DFT results

gaseous Pd(allyl)H, name: (allyl)hydridopalladium; ωB97M-V//ωB97X-D3(BJ); energy of the rearranged cation relative to the cation at the neutral geometry -1.79 eV; negative-ion energy change on relaxing from the neutral's geometry -0.32 eV
gaseous SbI, name: antimony monoiodide; ωB97M-V//ωB97X-D3(BJ); ΔE for cation relaxation from the neutral equilibrium structure -0.04 eV; negative-ion energy change on relaxing from the neutral's geometry -0.13 eV